Simulation summary

r²SCAN run on Nb₄AuIn intermetallic (Cmmm, No. 65) finished: resistivity–mean free path product along the worst axis = 19.7 ×10⁻¹⁶ Ω m²
r²SCAN run on MgTaPd₁₄ intermetallic (P4/mmm, No. 123) finished: real part of the dielectric constant at a wavelength of 633 nm = -10, Im(ε) at 633 nm = 29
r²SCAN run on Ta₂Co₂Rh intermetallic (P4/mbm, No. 127) finished: resistivity–mean free path product along the worst axis = 17.0 ×10⁻¹⁶ Ω m²
r²SCAN+rVV10 run on La₂STe₂ (Ibam, No. 72) finished: shear modulus of elasticity = 19.9 GPa, Young modulus = 53.0 GPa, negative ratio of transverse to axial strain = 0.33, mass per unit volume = 5.64 g cm⁻³, bulk modulus (K) = 51.6 GPa, AU = 0.85
r²SCAN run on TiTaMoMn (P4mm) finished: mass per unit volume = 9.96 g cm⁻³
r²SCAN run on barium yttrium platinum oxide BaY₂PtO₅ (P4/mbm, No. 127) finished: average Ba Bader charge = 1.54 e, average Y Bader charge = 2.20 e, average Pt Bader charge = 0.70 e, average O Bader charge = -1.33 e
r²SCAN run on HfTi₆Mn₂ intermetallic (C2/m, No. 12) finished: nearest-neighbour Ti–Mn distance = 2.50 angstrom, nearest-neighbour Hf–Mn distance = 2.77 angstrom
r²SCAN run on calcium platinum copper nitride Ca₂PtCuN (P4/mmm, No. 123) finished: N(EF) = 0.096 per eV per atom